[transition-state theory on r²SCAN+rVV10 (no better than guessing on published processes)] bare Si(100), with buckled dimers (p(2×2)) versus amorphous HfO2 with 6.7 OH per nm², initial uptake of PCl3 with no inhibitor, precursor at 10 Pa (remark: this method missed its lab check on sticking probabilities; first steps on ideal surfaces, not a film's selectivity; one patch of a glass that a learned potential made; the limits are for a further step that takes 1 s or no time; this approach missed its lab check on selectivity; uptake on bare Si may be too high): lower bound of the common logarithm of the bare Si to HfO2 uptake-rate ratio at T = 500 °C = 2.8, high end of the range of log10(rate of uptake on adsorbate-free Si / rate on HfO2) at 500 °C = 3.9